DFT results

According to SevenNet-l3i5 (machine-learned potential), Bi substituting for Ge in GeSi7 [Amm2] (1 in 4) has a substitutional energy of 1.7 eV.

According to r²SCAN, Zn-site Ag (site 2 of 2) in Cd₂HgZn₂S₅ [R3m, No. 160] (1 in 8) has a substitutional energy of 2.4 eV.

At the GGA-PBE level, F substituting for O in baddeleyite-type NbNO [P21/c] (1 in 8) (remark: doubtful: it includes the strain energy of another functional's geometry) shows a substitutional energy of -0.1 eV.

According to MACE-MPA-0 (machine-learned potential), N substituting for O in BaTi2As2O [P4/mmm] (1 in 4) has a substitutional energy of 2.4 eV.

At the LDA level, Cl substituting for Se in Re2S3Se [Pm] (1 in 4) (remark: doubtful: it includes the strain energy of another functional's geometry) shows a substitutional energy of 0.0 eV.

At the rev-vdW-DF2 level, Cl substituting for Se (site 2 of 4) in 4Hc-TaSe2 [P63mc] (1 in 24) (remark: doubtful: it includes the strain energy of another functional's geometry) shows a substitutional energy of -1.0 eV.

According to GGA-PBE, Mo-site Nb in TaMoS₄ [P6̄m2, No. 187] (under -1.2% of biaxial strain in the (0001) plane, 1 in 4) (remark: doubtful: it includes the strain energy of another functional's geometry) has a substitutional energy of -0.4 eV.

According to PET-OMat-S (machine-learned potential), As substituting for S (next to 3 Ta) in TaWS2Se2 [P3m1] (1 in 8) (remark: doubtful: it includes the strain energy of another functional's geometry) has a substitutional energy of 2.1 eV.

At the PBE+D3(BJ) level, Ga-site Hg in GaAlN₂ [Pmc2₁, No. 26] (1 in 8) (remark: doubtful: it includes the strain energy of another functional's geometry) shows a substitutional energy of 5.2 eV.

At the MACE-MPA-0 (machine-learned potential) level, Pt substituting for Ni in 1T-NiTe2 [P-3m1] (1 in 9) shows a substitutional energy of -0.4 eV.

According to PBEsol+D3(BJ), Mg-site Sb (site 2 of 2) in Mg₃Zn₂O₅ [R3̄m, No. 166] (1 in 12) (remark: doubtful: it includes the strain energy of another functional's geometry) has a substitutional energy of 7.5 eV.

At the GGA-PBE level, P substituting for Se in HfReS2Se2 [P-6m2] (under +2.4% of biaxial strain in the (0001) plane (on the ordered crystal's own axes), 1 in 8) (remark: doubtful: it includes the strain energy of another functional's geometry) shows a substitutional energy of 1.8 eV.

At the LDA level, Al substituting for Sn (next to 4 Ge) in SnSiGe2 [P3m1] (1 in 8) shows a substitutional energy of -0.1 eV.

According to PBE+D3(BJ), Si-site Sb (8-fold site) in LaMg₄Si₃ [P4/mmm, No. 123] (1 in 12) (remark: doubtful: it includes the strain energy of another functional's geometry) has a substitutional energy of 0.1 eV.

According to vdW-DF-cx, Nb-site Ta in NbWS₄ [R3m, No. 160] (1 in 4) (remark: doubtful: it includes the strain energy of another functional's geometry) has a substitutional energy of 0.0 eV.

At the SevenNet-l3i5 (machine-learned potential) level, substitutional P in C [Fd3̄m, No. 227] (1 in 32) shows a substitutional energy of 3.4 eV.

At the MACE-MPA-0 (machine-learned potential) level, Si-site In in Ge₃Si₃N₈ [P6̄, No. 174] (1 in 6) shows a substitutional energy of 5.0 eV.

According to GGA-PBEsol, N-site F in Ti₃CN₂ [P3̄m1, No. 164] (1 in 8) (remark: doubtful: it includes the strain energy of another functional's geometry) has a substitutional energy of -0.1 eV.

At the PET-OMat-S (machine-learned potential) level, Mg-site Cd in SrMg₂Sb₂ [P3̄m1, No. 164] (1 in 12) shows a substitutional energy of 0.6 eV.

According to GGA-PBEsol, Ga-site Ge (site 2 of 4) in Ga₄Al₂As₅N [Pm, No. 6] (1 in 8) has a substitutional energy of 0.8 eV.

According to GGA-PBE, N-site O (site 4 of 4) in alpha-Si₃N₄ (1 in 16) has a substitutional energy of 1.3 eV.

According to SevenNet-0 (machine-learned potential), V substituting for Zr in ZrMoS4 [P-6m2] (1 in 4) (remark: doubtful: it includes the strain energy of another functional's geometry) has a substitutional energy of 1.3 eV.

According to AM05, B-site Si in calcite-type InBO₃ (1 in 8) (remark: doubtful: it includes the strain energy of another functional's geometry) has a substitutional energy of 2.3 eV.

At the GGA-PBEsol level, Zr-site Nb in ZrWAlC [P6̄m2, No. 187] (1 in 8) shows a substitutional energy of 0.2 eV.

At the MACE-MPA-0 (machine-learned potential) level, S-site Se in RbYOS [Pmm2, No. 25] (1 in 8) shows a substitutional energy of 0.3 eV.

According to PET-OMat-S (machine-learned potential), Se-site Te (next to 3 Nb) in NbMoSe₄ [P6̄m2, No. 187] (1 in 16) (remark: doubtful: it includes the strain energy of another functional's geometry) has a substitutional energy of 0.7 eV.

At the AM05 level, Te-site Bi (next to 2 Ga) in AlGaS₂Te [Imm2, No. 44] (1 in 6) (remark: doubtful: it includes the strain energy of another functional's geometry) shows a substitutional energy of 1.2 eV.

According to MACE-MPA-0 (machine-learned potential), Nb-site Sb in NbMoCN [P3m1, No. 156] (1 in 9) has a substitutional energy of 4.5 eV.

According to PBE+D3, Se-site As in BiSbSeTe₂ [R3m, No. 160] (1 in 7) has a substitutional energy of 1.2 eV.

At the r²SCAN+rVV10 level, substitutional I in t-Se (1 in 27) (remark: doubtful: it includes the strain energy of another functional's geometry) shows a substitutional energy of 0.7 eV.

At the WC level, Ti-site Bi in Ti₂HfCN₂ [P3̄m1, No. 164] (1 in 8) (remark: doubtful: it includes the strain energy of another functional's geometry) shows a substitutional energy of 8.5 eV.

According to r²SCAN+rVV10, Zn-site Sb (site 2 of 2) in CdZnTe₂ [P1, No. 1] (1 in 8) (remark: doubtful: it includes the strain energy of another functional's geometry) has a substitutional energy of 2.5 eV.